Within DFT-r2SCAN, SrCaCuSb (space group I-4m2) is found to have a compression modulus of 40 GPa.
CaLa2Cu2O6 (space group I4/mmm) was studied in DFT-PBEsol, where its compression modulus equals 147 GPa.
Within SevenNet-l3i5 (machine-learned potential), RhNi3 (space group I4/mmm) is found to have a compression modulus of 227 GPa.
Within SevenNet-0 (machine-learned potential), BeCdHg3S5 (space group P1) is found to have a compression modulus of 53 GPa.